r2SCAN meta-GGA run on ZnSbAs (P3m1), on the lattice of HgSbAs finished: mean distance to the nearest neighbour = 2.857 Å
r2SCAN meta-GGA run on hexagonal W2RuN (P-6m2, hexagonal) finished: resistivity times mean free path, ρλ (in the basal plane) = 10.62 10⁻¹⁶ Ω m², resistivity times mean free path, ρλ (along c) = 12.01 10⁻¹⁶ Ω m²
rVV10 run on tetragonal lithium fluoride (I4/mmm, tetragonal) finished: lowest optical phonon at the zone centre (negative if imaginary) = 173.0 cm⁻¹
DFT-LDA run on rhombohedral BaPdCuAl (R3m, rhombohedral) finished: formation energy = -0.4 eV per atom